According to RPBE//rev-vdW-DF2, the elementary step NH2* → NH* + H* at the Si/Ti-terminated (0001) surface of Ti5Si3 (remark: the program warned about an electronic state) has an activation barrier from the adsorbed reactant of 0.51 eV.
At the PBEsol on r²SCAN geometries level, cadmium on the boron site in ZrB2 (space group P6/mmm) (remark: not checked against measurements; may not be converged with the cell's size) shows a solution energy (against bulk Cd and bulk B) of 6.25 eV.
According to r²SCAN+rVV10//rev-vdW-DF2, solid Cu(acac)2 (molecular crystal, space group P21/c, 2 formula units per primitive cell) (remark: the same calculation in rev-vdW-DF2 missed its lab check on differences between like compounds; melting and decomposition are ignored) has a log10 of the vapor pressure in Pa (150 °C) of 0.3.
At the DFT (PBEsol) level, the band of the C-C stretch of CH bonded to two C (mixed with the bend of CH bonded to Al and two C; bend of CH bonded to two C and Ru; the 4th highest in wavenumber of 4 such; one mode per cell) at the reacting site after the step RuCp2 → Ru(C5H5)* + C5H5* on bare Al(111) (1.1 nm² cell) (remark: the product may have lower forms) shows a mean length of the stretching bonds of 1.421 Å.
At the HSE06 hybrid DFT level, boron on the aluminum site adjacent to scandium on the aluminum site in AlN (charge -1, spin 1/2, about C1 symmetry, nucleus: Al with 4 N at 1.90 to 1.94 Å, 2.84 Å from the atom with the most spin) (remark: the isotropic part lacks core polarization) shows an isotropic ²⁷Al hyperfine coupling a of 23.7 MHz and an axial ²⁷Al hyperfine coupling b (A∥ = a + 2b) of 7.90 MHz.
At the LC-ωPBE-D3(BJ)/SMD//B3LYP-D4 with no outer waters level, the aqueous conversion of [Sn(NH2OH)(OH)(H2O)2]⁺ (distorted seesaw, singlet, ligand bound by 1 O on N, protonated at amine N) to [Sn(NH2OH)(OH)(H2O)]⁺ (trigonal pyramidal, singlet, ligand bound by 1 O on N, protonated at amine N) (balanced by liquid water; ligand, in any protonation state: hydroxylamine) (remark: not checked against measurements) shows a standard Gibbs energy change at 25 °C of -6.2 kJ/mol.
At the DFT (PBEsol) level, an adsorbed Ta monomer on compressively strained Cu(111) (3%, biaxial) (remark: the same calculation in r2SCAN+rVV10 missed its lab check on metal adatoms) shows an adsorption energy from the free atom (negative if bound) of -4.534 eV.
According to HSE06 hybrid DFT, fluorine on the nitrogen site adjacent to iron on the gallium site in GaN (charge +1, spin 2, about Cs symmetry, nucleus: N with 3 Ga at 1.91 to 1.94 Å and 1 Fe at 1.95 Å, 1.95 Å from the atom with the most spin) has a net p spin on the atom (in its PAW sphere) of 0.043 electrons.